DFT results

crystal, symmetry, case, functional, remark, result
AuBiAsCl, R3m, "sheet, 3 layers", PBE+D3(BJ), -, mean nearest-neighbour (NN) spacing 2.762 Å; distance between the outermost atomic planes 20.77 Å; mean layer spacing 7.801 Å
WMo2Si6, -, "(001) film, about 10 Å thick ({100} on the underlying tetragonal axes), with Ta for the outermost Mo", DFT-PBEsol, -, mean nearest-neighbour (NN) spacing 2.589 Å; distance between the outermost atomic planes 8.022 Å; distance from a substituted site to the nearest host atom in the film 2.617 Å
(0 1 0) CaZrGa2Pb2 surface, "Amm2, #38", 6.5 Å slab, DFT-PBE, -, mean nearest-neighbour (NN) spacing 2.928 Å; film thickness (nucleus to nucleus) 5.327 Å; shortest nearest-neighbor distance 2.639 Å
In2SbBi, P21/m, "(010) surface, 4.8 Å film", DFT-PBEsol, -, mean nearest-neighbour (NN) spacing 3.111 Å; film thickness (nucleus to nucleus) 2.882 Å; shortest nearest-neighbor distance 3.019 Å
ScAlO3, R3c, "(11-20) surface, 5.1 Å film", DFT-PBEsol, -, mean nearest-neighbour (NN) spacing 1.884 Å; film thickness (nucleus to nucleus) 4.181 Å; shortest nearest-neighbor distance 1.797 Å
(1 0 0) Na4MgTe2Cl2 surface, "I4/mmm, #139", 8.8 Å slab, DFT-PBE, -, mean nearest-neighbour (NN) spacing 2.787 Å; film thickness (nucleus to nucleus) 6.182 Å; shortest nearest-neighbor distance 2.570 Å
Li3Bi (lithium bismuthide), "P63/mmc, #194", "(10-10)-oriented surface, 8.3 Å slab", DFT-PBE, -, mean nearest-neighbour (NN) spacing 2.658 Å; film thickness (nucleus to nucleus) 6.594 Å; shortest nearest-neighbor distance 2.604 Å
(1 0 0) WRuO4 surface, "Cmmm, #65", 13.5 Å slab, DFT-PBEsol, -, mean nearest-neighbour (NN) spacing 1.915 Å; film thickness (nucleus to nucleus) 13.39 Å; shortest nearest-neighbor distance 1.793 Å
CdHfO3 (cadmium hafnate), "C2/m, #12", -, DFT-PBEsol, doubtful, mean nearest-neighbour (NN) spacing 2.065 Å; lattice parameter along the a axis 12.01 Å
(11-20) Ga2AlAs2Sb surface, "P3m1, #156", 4.1 Å slab, DFT (r2SCAN), -, mean nearest-neighbour (NN) spacing 2.431 Å; film thickness (nucleus to nucleus) 2.934 Å; shortest nearest-neighbor distance 2.389 Å
(0 1 0) PtNiSn2 surface, "Pnnm, #58", 10.6 Å slab, DFT-PBE, -, mean nearest-neighbour (NN) spacing 2.643 Å; film thickness (nucleus to nucleus) 9.116 Å; shortest nearest-neighbor distance 2.628 Å
Zn2NCl, "R3m, #160", "ultrathin sheet, 1L nanosheet", PBE+D3(BJ), -, mean nearest-neighbour (NN) spacing 2.057 Å; distance between the outermost atomic planes 3.495 Å; lattice parameter along the a axis 3.447 Å
(11-20) theta-tantalum nitride surface, -, 4.4 Å slab, DFT-PBE, -, mean nearest-neighbour (NN) spacing 2.118 Å; film thickness (nucleus to nucleus) 2.785 Å; shortest nearest-neighbor distance 2.072 Å
TaV4, -, "(110) thin film, roughly 8 Å in thickness, corresponding to a {321} face of the cubic parent", DFT-PBE, doubtful, mean nearest-neighbour (NN) spacing 2.441 Å
(11-20) KTlBr2 surface, "P-3m1, #164", 6.8 Å slab, DFT-PBEsol, -, mean nearest-neighbour (NN) spacing 3.153 Å; film thickness (nucleus to nucleus) 4.386 Å; shortest nearest-neighbor distance 3.124 Å
AgO, I41/a, "(001) surface, 4.6 Å film", DFT-PBEsol, -, mean nearest-neighbour (NN) spacing 2.031 Å; film thickness (nucleus to nucleus) 2.363 Å; shortest nearest-neighbor distance 2.031 Å
Ti2WSi6, -, "(100) thin film, thickness ≈ 8 Å, indexed as {001} in the underlying tetragonal cell, Al substituted for the outermost Si", DFT-PBEsol, -, mean nearest-neighbour (NN) spacing 2.614 Å; distance between the outermost atomic planes 6.840 Å; distance from a substituted site to the nearest host atom in the film 2.641 Å
(1 1 1) bcc indium surface, -, 6.6 Å slab, DFT-PBE, -, mean nearest-neighbour (NN) spacing 3.209 Å; film thickness (nucleus to nucleus) 4.935 Å; shortest nearest-neighbor distance 3.201 Å
AgCrSe2 (silver chromium diselenide), "R3m, #160", "(11-20)-oriented surface, 3.8 Å slab", DFT-PBE, -, mean nearest-neighbour (NN) spacing 2.470 Å; film thickness (nucleus to nucleus) 2.482 Å; shortest nearest-neighbor distance 2.403 Å
(1 1 0) TiNbCN surface, "P4/mmm, #123", 4.4 Å slab, DFT-PBE, -, mean nearest-neighbour (NN) spacing 2.091 Å; film thickness (nucleus to nucleus) 2.309 Å; shortest nearest-neighbor distance 2.031 Å
(0 1 0) CoNiSi2 surface, "Pmc21, #26", 11.6 Å slab, DFT-PBE, -, mean nearest-neighbour (NN) spacing 2.257 Å; film thickness (nucleus to nucleus) 10.67 Å; shortest nearest-neighbor distance 2.212 Å
(1 0 0) CrFeAs surface, "P4/nmm, #129", 5.4 Å slab, DFT-PBEsol, doubtful, mean nearest-neighbour (NN) spacing 2.374 Å; film thickness (nucleus to nucleus) 3.922 Å; shortest nearest-neighbor distance 2.344 Å
NiAl, R-3m, "(10-10) surface, 3.9 Å film", DFT-PBEsol, -, mean nearest-neighbour (NN) spacing 2.376 Å; film thickness (nucleus to nucleus) 2.631 Å; shortest nearest-neighbor distance 2.350 Å
(1 0 0) Rh2CoNi2Al5 surface, "C2/m, #12", 17.6 Å slab, DFT-PBEsol, -, mean nearest-neighbour (NN) spacing 2.443 Å; film thickness (nucleus to nucleus) 16.25 Å; shortest nearest-neighbor distance 2.310 Å
AlPO4, I-4, "(100) surface, 5.1 Å film", DFT-PBEsol, -, mean nearest-neighbour (NN) spacing 1.587 Å; film thickness (nucleus to nucleus) 2.483 Å; shortest nearest-neighbor distance 1.533 Å
KBiS2, -, "(11-20) film, about 10 Å thick, with Na for the outermost K", DFT-PBEsol, -, mean nearest-neighbour (NN) spacing 2.766 Å; distance between the outermost atomic planes 8.025 Å; distance from a substituted site to the nearest host atom in the film 2.961 Å
ordered W0.5Mo0.5Se2, "Pmmn, #59", "ultrathin sheet, N = 2 layers", PBE+D3(BJ), -, mean nearest-neighbour (NN) spacing 2.533 Å; distance between the outermost atomic planes 9.760 Å; mean layer spacing 6.396 Å
RhSi (rhodium silicide), "P21/c, #14", "(0 1 0)-oriented surface, 4.6 Å slab", DFT-PBE, -, mean nearest-neighbour (NN) spacing 2.352 Å; film thickness (nucleus to nucleus) 2.465 Å; shortest nearest-neighbor distance 2.352 Å
ordered In0.5Ga0.5Se, "P-3m1, #164", "ultrathin sheet, N = 2 layers", PBE+D3(BJ), -, mean nearest-neighbour (NN) spacing 2.571 Å; distance between the outermost atomic planes 13.30 Å; mean layer spacing 8.287 Å
(0 0 1) ε-FeSi-type nickel monosilicide surface, -, 4.5 Å slab, DFT-PBE, -, mean nearest-neighbour (NN) spacing 2.298 Å; film thickness (nucleus to nucleus) 2.844 Å; shortest nearest-neighbor distance 2.281 Å
(1 0 1) RuNiSi4 surface, "P4/mmm, #123", 9.6 Å slab, DFT-PBE, -, mean nearest-neighbour (NN) spacing 2.350 Å; film thickness (nucleus to nucleus) 7.761 Å; shortest nearest-neighbor distance 2.300 Å
(11-20) ordered Ta0.5Nb0.5N surface, "P-6m2, #187", 4.5 Å slab, DFT-PBE, -, mean nearest-neighbour (NN) spacing 2.034 Å; film thickness (nucleus to nucleus) 2.943 Å; shortest nearest-neighbor distance 1.993 Å